First-principles data

formula  symmetry  method  result
F6 Li1 Mo1 Tl2  Fm-3m  r2SCAN+U  average Bader volume of Li 3.2 Å^3; average Bader volume of Tl 24.9 Å^3; average Bader volume of Mo 12.1 Å^3; average Bader volume of F 13.5 Å^3
Ir2B3  C2/m  DFT (r2SCAN)  average Bader volume of Ir 16.0 Å^3; average Bader volume of B 6.1 Å^3
Nb6 Rh1 Zn1  I4/mmm  DFT (r2SCAN)  average Bader volume of Nb 16.6 Å^3; average Bader volume of Rh 21.2 Å^3; average Bader volume of Zn 15.5 Å^3
Na1 Pd3 Si2  Imm2  DFT (r2SCAN)  average Bader volume of Na 9.2 Å^3; average Bader volume of Pd 20.4 Å^3; average Bader volume of Si 13.7 Å^3
Ba3 Ge1 O1  I4/mcm  r2SCAN+rVV10  average Bader volume of Ba 28.8 Å^3; average Bader volume of Ge 49.9 Å^3; average Bader volume of O 15.9 Å^3
Ir1 Nb1 P1  P-62m  DFT (r2SCAN)  average Bader volume of Nb 12.8 Å^3; average Bader volume of Ir 17.1 Å^3; average Bader volume of P 13.6 Å^3
Ca3 Sb4 Zn2  C2/m  r2SCAN+rVV10  average Bader volume of Ca 14.8 Å^3; average Bader volume of Zn 17.8 Å^3; average Bader volume of Sb 39.7 Å^3
Cu1 Gd2 S4 Tl1  Cmcm  DFT (r2SCAN)  average Bader volume of Tl 28.8 Å^3; average Bader volume of Gd 16.7 Å^3; average Bader volume of Cu 13.3 Å^3; average Bader volume of S 28.2 Å^3
Yb3P2S8  P-3m1  r2SCAN+rVV10  average Bader volume of Yb 16.2 Å^3; average Bader volume of P 11.1 Å^3; average Bader volume of S 31.7 Å^3
Cu9 La1 Ni2  I41/amd  DFT (r2SCAN)  average Bader volume of La 20.2 Å^3; average Bader volume of Ni 12.3 Å^3; average Bader volume of Cu 12.8 Å^3
In1 O4 Ta1  I41md  DFT (r2SCAN)  average Bader volume of In 11.5 Å^3; average Bader volume of Ta 9.1 Å^3; average Bader volume of O 13.3 Å^3
Ag1 O8 Ru2 Sr1  C2/m  DFT (r2SCAN)  average Bader volume of Ag 16.5 Å^3; average Bader volume of Sr 17.9 Å^3; average Bader volume of Ru 12.6 Å^3; average Bader volume of O 16.9 Å^3